Simulation summary

Calculations on the decomposition of chemisorbed or physisorbed Si₃H₈ to surface-bound SiH₃SiH₂SiH₂ and H on Ni/Si-terminated NiSi(111) with harmonic transition-state theory on RPBE//rev-vdW-DF2 yield a log10 of the backward rate constant in s⁻¹ (300 °C, per site at unit coverages) of 2.7 and a log10 of the reaction probability per collision from the gas (300 °C) of -8.1.